Simulation summary

We ran HSE06+D3 on monoclinic C14H8S2 (No. 14) and found that its volume per atom is 11.2 A^3/atom.